{"formula": "orthorhombic Au8GeS6", "sg": "No. 33", "xc": "TASK", "calculated excess of the least direct gap over the band gap in TASK [eV]": 0.06}
{"formula": "Zn4TeSe3", "sg": "I-42m", "xc": "TASK", "calculated excess of the least direct gap over the band gap in TASK [eV]": 0.00}